Simulation summary

r²SCAN run on BiAg5Sc6 in #71 finished: mean density of states in a window of roughly ±0.4 eV centred on EF = 0.885 states/eV per atom